First-principles data

CdZnTe2 [P3m1] | PBE | formation enthalpy -0.4 eV per atom
marcasite-type iron diselenide, (010) slab, 11.6 Å film | PBE (remark: doubtful) | surface energy 0.9 J m-2
NbTi [Cmmm], (100) slab, 9.7 Å film | PBEsol | D(E) averaged from about 0.2 eV below to about 0.2 eV above EF 1.434 states/eV per atom
In [Im-3m], (001) surface, 11.4 Å film | r2SCAN (remark: doubtful: it includes the strain energy of another functional's geometry) | surface energy 0.4 J m-2 [measured: In (I4/mmm): mean surface energy = 0.63 J/m² (generally measured just below the melting point)]